Within MVS, the (110) surface of Hf4Pd (I4/mmm) (4.5 Å film) is found to have a work function of 3.91 eV.
Within HSE06+D3(BJ), an ultrathin sheet of Hf3Se2 (I4/mmm) (3 layers) (remark: doubtful) is found to have a work function of 3.88 eV.